Calculations on H at the Σ13 (320)[001] symmetric tilt grain boundary in fcc Cu (one solute atom per 0.69 nm²) with DFT-r2SCAN (remark: this method missed its lab check) yield a solute trapping energy at the most stable trap site relative to an interstitial site in bulk Cu, negative if trapped of -0.26 eV.

With DFT-r2SCAN, we obtain for O at the coincidence-site interface formed by Cu(111) and wurtzite-type AlN(0001) with Al termination (substitutional on Cu (0.5 Å from the interface plane, one solute per 0.72 nm²), 13:9 commensurate cells, misorientation 13.9°, AlN strains -2.2% and -2.2%) (remark: not checked against measurements; an idealized interface, with no sites tried inside the AlN) an energy of the segregated solute minus that of the solute on an interstitial site in bulk Cu of -2.01 eV.